Calculated properties

HSE06 on r2SCAN+rVV10 geometries run on rocksalt MgO with 4 Mg replaced by Zn in a supercell of 16 formula units, single SQS, relaxed to zero stress (remark: not checked against measurements) finished: formation energy from 0.75 MgO (rock salt) + 0.25 ZnO (wurtzite) = 62.0 meV per formula unit